Computed values

HSE06 predicts that B_{Ge}–Si_{Ge} in diamond-cubic Ge (at the measured lattice, charge -1, C3v symmetry, local vibrational mode: the 3rd highest of 4, 2-fold degenerate) has a harmonic mode frequency ω (64-site supercell, Brillouin zone sampled at one point) of 356 1/cm.

r2SCAN predicts that AlAs (space group F-43m) (under a constant hydrostatic pressure of 4 GPa, in tension along [111], other stresses relaxed, stress and strain counted from the hydrostatic state) (remark: not checked against measurements) has an ideal tensile strength σ_ideal at the first Cauchy stress maximum of 19.9 GPa and an engineering strain corresponding to the ideal tensile strength of 20 %.